Computed values

one Ru atom on free-standing pristine monolayer h-BN, at 6% biaxial tension by HSE06+rVV10 on r²SCAN+rVV10 geometries (remark: not checked against measurements) -> E_b for penetration through the sheet, from the landing site 3.31 eV
O3* → O2* + O* on Ru(0001) precovered with 9.8 O/nm², 1.02 nm² cell by harmonic transition-state theory on optB88-vdW//rev-vdW-DF2 (remark: the same calculation in rev-vdW-DF2 missed its lab check on clean surfaces' barriers; an adsorbed state may be short-lived; it may split as it lands; no saddle was found on the path) -> log10(k_1/s⁻¹), forward step, T = 200 °C 13.0, log10(k_1/s⁻¹), forward step, T = 300 °C 13.1, log10(k_1/s⁻¹), forward step, T = 400 °C 13.1
amorphous In-Ga-Zn oxide (In:Ga:Zn = 2:3:1), O atom (bonded to 2 Ga and 1 Zn; to 1 In, 2 Ga and 1 Zn without the defect; 1.92 Å from the defect) at an O vacancy (charge 0; the missing O was bonded to 1 In and 3 Ga; nearest metals In at 1.8 Å, Ga at 2.0 Å, Ga at 2.3 Å, Ga at 2.3 Å and Zn at 3.5 Å) by r²SCAN (remark: not checked against measurements; a learned potential made the glass; with the core hole its sign may differ) -> initial-state O 1s binding energy relative to the average for oxygen in the defect-free film 0.57 eV, defect-induced initial-state shift in the O 1s binding energy of the same atom 0.48 eV
MoH(CO)3 on the (110) surface of molybdenum by RPBE//rev-vdW-DF2 (remark: the same calculation in rev-vdW-DF2 missed its lab check) -> formation energy relative to Mo(s), CH4(g), H2O(g) and H2(g) 4.05 eV
amorphous SiO2 film surface with an areal OH density of 4.1/nm², tricarbonyl(trimethylenemethane)ruthenium adsorbed on a full inhibitor layer of (tert-butyl)(dimethylamino)dimethylsilane (bound by SiMe2(tBu)(NMe2) + H* → SiC6H15* + C2H7N; 2.1 per nm²), less one molecule per cell,, 1.45 nm² cell by transition-state theory on optB88-vdW//r²SCAN+rVV10 (remark: not checked against measurements; one patch of a glass that a learned potential made; the slab has a lower form; with estimated vibrations) -> Arrhenius activation energy for molecular desorption (250 °C) 0.77 eV, log10 of the rate coefficient for molecular desorption in s⁻¹ at 150 °C 8.4, log10 of the rate coefficient for molecular desorption in s⁻¹ at 250 °C 10.2, log10 of the rate coefficient for molecular desorption in s⁻¹ at 350 °C 11.3
a-InGaZnO4 model prepared by cooling at 270 K/ps, O atom (neighbours Ga at 1.83 Å (which has 4 O), Ga at 1.93 Å (5 O), Zn at 1.95 Å (4 O)), defect-free, quenched sample 4 by r²SCAN ΔSCF (remark: not checked against measurements; a learned potential made the glass) -> O 1s BE shift vs. mean O BE of the defect-free film 0.48 eV
tungsten silicide WSi2 (I4/mmm), Cu diffusing by the vacancy mechanism, on Si's site, paired with a vacancy of Si by PBEsol on r²SCAN geometries (remark: not checked against measurements; may not be converged with the cell's size) -> solute–vacancy binding energy (positive = attractive) -0.42 eV
isolated neutral B–Ne atom pair, lowest electronic state found, head-on collision, by centre-of-mass energy by scalar-relativistic LDA (remark: not checked against measurements) -> r_min at 1000 eV 0.2218 Å, r_min at 3000 eV 0.1201 Å